Compound  Case  Theory  Remark  Principal component of A(¹⁷O) with the smallest absolute value [MHz]  ¹⁷O HFC principal value A_ii (second largest in magnitude) [MHz]  Largest-magnitude principal value of the ¹⁷O hyperfine tensor [MHz]  Core contribution to the ¹⁷O Fermi contact term [MHz]
alpha-quartz SiO2  B_Si-H_i, charge -1, spin 1/2, about C1 symmetry, nucleus: O with 1 B at 1.47 Å and 1 Si at 1.58 Å, 2.21 Å from the atom with the most spin  HSE06  this charge is never the stable one  -13.0  -13.1  -34.4  5.32
monoclinic HfO2  Mo_Hf, charge -2, spin 1, about C1 symmetry, nucleus: O with 3 Hf at 2.11 to 2.19 Å and 1 Mo at 2.36 Å, 2.36 Å from the atom with the most spin  HSE06  this charge is never the stable one  -3.32  -5.67  -7.15  0.70
corundum (Al2O3)  Ge_Al-V_Al, charge 0, spin 1, about C1 symmetry, nucleus: O with 4 Al at 1.86 to 2.04 Å, 2.3 Å from the atom with the most spin, mean of 2 alike  HSE06  the ground state is unsure  -4.38  -4.47  -38.3  9.20